Computed values

| crystal | symmetry | case | method | remark | result |
|---|---|---|---|---|---|
| tetragonal (P42/nmc) HfO2 with Y on 6.25% of the cation sites and compensating vacancies on 1.56% of the O sites | - | clamped to the polar phase's (111) plane at +2% biaxial strain, in its own lowest orientation, one quasi-random Hf30Y2O63 cell | r²SCAN+rVV10 | the tetragonal cell is distorted, and is tetragonal only on average | effective CN of Y 7.5; mean Y bond length 2.324 Å; effective CN of Hf 6.5; mean Hf bond length 2.133 Å; effective CN of O 3.4; mean O bond length 2.143 Å |
| ZrO2 (Pca2₁) doped with Ti at 6.25% of the cation sublattice | - | uniform switching with polar-spacer interchange, (111) film, ε_biax = 0%, one quasirandom Zr30Ti2O64 cell | r²SCAN+rVV10 | not checked against measurements | energy of the switched state relative to the initial state, with the dopant sites unchanged 0.0 meV per formula unit; Ps along c (ΔP/2) 52.7 μC/cm²; out-of-plane spontaneous polarisation 30.7 μC/cm² |
| wurtzite ZnO with 33.3% Mg on the cation sublattice | - | 0 GPa, Zn32Mg16O48 quasirandom supercell, single configuration, one polar domain | HSE06 | not checked against measurements | elastic stiffness constant C11 209 GPa; elastic stiffness constant C12 114 GPa; elastic stiffness constant C13 100 GPa; elastic stiffness constant C33 198 GPa; elastic stiffness constant C44 47 GPa |
| first transition state in the aqueous oxidation of the Ga-P bond of Ga(OH)2(H2O)-PH2 (a cluster model of GaP) by H2O2 | - | 3 further explicit waters, etchant at 1 mol/L, multistep oxidation; at this point: P-O forms, O-O breaks and 2 H transfers | ωB97M-V/SMD//B3LYP-D4 | probably too high, as this functional overestimates saddles with a long O-O bond | Wiberg index of the scissile Ga–P bond to the leaving group 0.85; IAO charge on the central Ga atom 1.14 e; IAO charge on the leaving P -0.05 e |
| the reaction CH3O* + NH3* → CH3OH* + NH2* on N-terminated ε-TaN(10-11) | - | - | harmonic transition-state theory on rev-vdW-DF2 | this method missed its lab check on barriers | 200 °C forward rate constant per site at unit coverages, log10(k/s⁻¹) -1.2; 300 °C forward rate constant per site at unit coverages, log10(k/s⁻¹) 1.1; 400 °C forward rate constant per site at unit coverages, log10(k/s⁻¹) 2.8; log10 kb (s⁻¹ per site, unit coverages) at 300 °C 6.3 |
| amorphous mixed oxide of indium, gallium and zinc in the atomic proportions 2:3:1 | - | H atom (neighbours Ga at 1.69 Å (which has 4 O), In at 1.93 Å (5 O); nearest O at 2.55 and 2.64 Å) at an O vacancy holding one H (charge -1; as H on metal; the missing O was bonded to 1 In and 2 Ga; nearest metals Ga at 2.0 Å, In at 2.1 Å, Ga at 2.2 Å, Ga at 2.6 Å and Ga at 3.4 Å) | LAK on r²SCAN geometries | such values missed their lab check, which had only other elements; a learned potential made the glass; it may ionize in a larger cell; metals trap two of the electrons, and in HSE06 such forms are almost never as stable as charge +1 | ²H quadrupole coupling constant C_Q 0.072 MHz; quadrupolar asymmetry parameter ηQ 0.21 |
| AlMe2Cl adsorbed on TiN(111), with a full layer of NH in the places of the next N | - | 1.08 intact molecules per nm² | rev-vdW-DF2 | not checked against measurements; an idealized termination; counts from the monomer, though the vapour can be largely dimers; a bond of the surface opens | electronic adsorption energy ΔE_ads, exothermic negative -1.28 eV |
| iridium | #225 | native iridium interstitial, Ir-Ir dumbbell on the Ir site, approximately along ⟨100⟩ | r²SCAN + dilute-defect thermodynamics with r²SCAN vibrations | not checked against measurements | log₁₀ of the thermal-equilibrium defect concentration at 400 °C, in defects per lattice site -56.6 |